Computed values

crystal	case	method	remark	result
amorphous In-Ga-Zn-O (In:Ga:Zn = 2:1:2)	In atom (bonded to 5 O and 1 H; to 5 O without the defect; 1.96 Å from the defect) at interstitial H (charge -1; as H on metal; nearest metals In at 1.9 Å, In at 2.0 Å, Zn at 3.1 Å, Zn at 3.3 Å and Zn at 3.5 Å)	LAK on r²SCAN geometries	such values missed their lab check, which had only other elements; a learned potential made the glass; usually not the lowest form at this charge; includes a lasting rearrangement of the glass	¹¹⁵In quadrupolar coupling constant C_Q 185 MHz
amorphous-phase In2O3	In atom (bonded to 5 O; 3.95 Å from the defect) at an O vacancy holding one H (charge +1; as H on metal; the missing O was bonded to 3 In; nearest metals In at 2.1 Å, In at 2.3 Å, In at 3.1 Å, In at 3.7 Å and In at 3.9 Å)	r²SCAN	such values missed their lab check, which had only other elements; a learned potential made the glass; includes a lasting rearrangement of the glass	¹¹⁵In quadrupolar coupling constant C_Q 144 MHz; EFG tensor asymmetry 0.87
amorphous In-Ga-Zn-O (In:Ga:Zn = 2:1:3)	In atom (neighbours O at 2.10, 2.14, 2.17, 2.21, 2.29 and 2.51 Å; nearest metal Zn at 2.90 Å; 2.34 Å from the defect) at interstitial H (charge +1; as a hydroxyl; nearest metals Zn at 2.3 Å, In at 2.3 Å, Zn at 2.4 Å, Ga at 2.7 Å and Zn at 3.0 Å)	HSE06 on r²SCAN geometries	such values missed their lab check, which had only other elements; a learned potential made the glass	¹¹⁵In quadrupolar coupling constant C_Q -276 MHz; EFG tensor asymmetry 0.19
non-crystalline In-Ga oxide of metal composition In:Ga = 3:1	In atom (bonded to 5 O; 3.48 Å from the defect) at an O vacancy (charge +2; the missing O was bonded to 2 In and 1 Ga; nearest metals In at 2.5 Å, In at 2.6 Å, Ga at 2.9 Å, Ga at 3.1 Å and In at 3.5 Å)	HSE06 on r²SCAN geometries	such values missed their lab check, which had only other elements; a learned potential made the glass; the sign means little, as η is near 1	¹¹⁵In quadrupolar coupling constant C_Q -390 MHz
amorphous InGaZnO4 of low density (5.24 g/cm³)	In atom (bonded to 5 O at 2.07 to 2.35 Å), defect-free, quenched sample 3	LAK on r²SCAN geometries	such values missed their lab check, which had only other elements; a learned potential made the glass	¹¹⁵In quadrupolar coupling constant C_Q -212 MHz
non-crystalline In-Ga oxide of metal composition In:Ga = 2:1	In atom (bonded to 6 O; 3.72 Å from the defect) at an O vacancy (charge 0; the missing O was bonded to 1 In and 2 Ga; nearest metals Ga at 2.0 Å, In at 2.1 Å, Ga at 2.3 Å, In at 2.4 Å and In at 3.2 Å)	LAK on r²SCAN geometries	such values missed their lab check, which had only other elements; a learned potential made the glass	¹¹⁵In quadrupolar coupling constant C_Q -359 MHz
amorphous In-Ga-Zn oxide (In:Ga:Zn = 3:1:1)	In atom (bonded to 6 O at 2.14 to 2.30 Å), defect-free, quenched sample 2	HSE06 on r²SCAN geometries	such values missed their lab check, which had only other elements; a learned potential made the glass	¹¹⁵In quadrupolar coupling constant C_Q 170 MHz
amorphous In-Ga-Zn-O (In:Ga:Zn = 2:1:1)	In atom (bonded to 6 O at 2.13 to 2.21 Å), pristine, quenched model 5	r²SCAN	such values missed their lab check, which had only other elements; a learned potential made the glass	¹¹⁵In quadrupolar coupling constant C_Q -85 MHz; EFG tensor asymmetry 0.42
amorphous In-Ga-Zn-O (In:Ga:Zn = 1:3:2)	In atom (with a share of the trapped electrons; neighbours O at 2.27, 2.31, 2.38 and 2.49 Å; nearest metal Ga at 2.88 Å; 3.28 Å from the defect) at an O vacancy holding one H (charge -1; as H on metal; the missing O was bonded to 3 Ga and 1 Zn; nearest metals Ga at 2.0 Å, Ga at 2.2 Å, Ga at 2.4 Å, Zn at 2.4 Å and Ga at 3.0 Å)	r²SCAN	such values missed their lab check, which had only other elements; a learned potential made the glass; it may ionize in a larger cell; metals trap two of the electrons, and in HSE06 such forms are almost never as stable as charge +1; includes a lasting rearrangement of the glass; the sign means little, as η is near 1	¹¹⁵In quadrupolar coupling constant C_Q 158 MHz; EFG tensor asymmetry 0.80
amorphous In-Ga-Zn-O (In:Ga:Zn = 1:1:4)	In atom (bonded to 5 O; to 6 O without the defect; 3.54 Å from the defect) at an O vacancy (charge 0; the missing O was bonded to 4 Zn; nearest metals Zn at 1.5 Å, Zn at 1.8 Å, Zn at 1.9 Å, Zn at 3.2 Å and Zn at 3.3 Å)	LAK on r²SCAN geometries	such values missed their lab check, which had only other elements; a learned potential made the glass	¹¹⁵In quadrupolar coupling constant C_Q -184 MHz
amorphous In-Ga-Zn oxide (In:Ga:Zn = 3:1:2)	In atom (neighbours O at 2.05, 2.13, 2.19 and 2.26 Å; H at 1.82 Å; nearest metal In at 3.03 Å; 1.82 Å from the defect) at an O vacancy holding one H (charge +1; as H on metal; the missing O was bonded to 3 In and 1 Ga; nearest metals In at 2.0 Å, In at 2.2 Å, In at 2.3 Å, Ga at 2.8 Å and Zn at 3.2 Å)	r²SCAN	such values missed their lab check, which had only other elements; a learned potential made the glass	¹¹⁵In quadrupolar coupling constant C_Q -214 MHz; EFG tensor asymmetry 0.21
amorphous In-Ga-Zn oxide (In:Ga:Zn = 4:1:1)	In atom (bonded to 5 O; 3.84 Å from the defect) at an O vacancy (charge +2; the missing O was bonded to 1 In, 1 Ga and 2 Zn; nearest metals In at 2.3 Å, Zn at 2.4 Å, Zn at 2.5 Å, Ga at 3.1 Å and Zn at 3.2 Å)	r²SCAN	such values missed their lab check, which had only other elements; a learned potential made the glass; includes a lasting rearrangement of the glass	¹¹⁵In quadrupolar coupling constant C_Q 86 MHz; EFG tensor asymmetry 0.55